Simulation summary

crystal, space group, case, method, remark, result
V2WMoTe8, P3m1, -, LDA, "doubtful: the moment doesn't fit the electron count, so bands are partly filled on this k-mesh", largest spin moment on one atom 0.529 μB
Mg2ScZn, I4/mmm, "Ta substituting for Sc, 1 in 10", optB88-vdW, doubtful: it includes the strain energy of another functional's geometry, substitution energy 1.6 eV